CuGaSSe (Cc) by DFT (PBE) -> hole effective mass (harmonic mean over directions) 0.252 m₀
Sr4ZrSn3O12 (P4/m) by DFT (PBE) (remark: doubtful) -> hole effective mass (harmonic mean over directions) 2.190 m₀